Simulation summary

P2WO8, nanosheet / GGA-PBEsol / conduction band minimum below the vacuum level: 7.9 eV
HfZr2PtAuNiAl3 (Imm2) / r²SCAN / volume: 17 Å³/atom